Ca₃Ir₄Al₇ (C2/m) by r²SCAN -> resistivity times mean free path along worst axis 31.8 ×10⁻¹⁶ Ω m²
GeH3SBr3 (Pc) by r2SCAN+rVV10 -> field gradient Vzz (Ge) -4.69 ×10²¹ V/m², field gradient's asymmetry (Ge) 0.40, quadrupole coupling size (Ge) 22.2 MHz, highest NQR line (Ge) 3.66 MHz, field gradient Vzz (S) -12.7 ×10²¹ V/m², field gradient's asymmetry (S) 0.29
EuAu2(SO4)4 (C2/m) by r²SCAN -> nearest neighbours (S–O) 1.45 Å, nearest neighbours (Au–O) 2.00 Å, nearest neighbours (Eu–O) 2.48 Å
NaYZn(SO₄)₃ (R3c) by r²SCAN -> theoretical least direct gap 5.35 eV
Hf₅Fe₆Al (Immm) by r²SCAN -> field gradient Vzz (Al) -0.18 ×10²¹ V/m², field gradient's asymmetry (Al) 0.79, quadrupole coupling size (Al) 0.637 MHz, highest NQR line (Al) 0.174 MHz
Rb₅AgP₂ (P6₃/mmc) by r2SCAN+rVV10 -> electron mass (in the ab plane) 0.32 m_e, electron mass (along c) 0.22 m_e
AgPd₆Se₈ (R3̄) by r²SCAN -> electrons per atom (filled shells, Ag 4d) 9.8, band centre from the Fermi level (filled shells, Ag 4d) -3.93 eV, electrons per atom (filled shells, Pd 4d) 9.0, band centre from the Fermi level (filled shells, Pd 4d) -3.45 eV, electrons per atom (filled shells, Se 4p) 4.3, band centre from the Fermi level (filled shells, Se 4p) -3.65 eV
V12Al3Sn (Pmmm) by r²SCAN -> largest spin moment within a sphere 1.09 μB, best other order less best altermagnet -5.6 meV per magnetic atom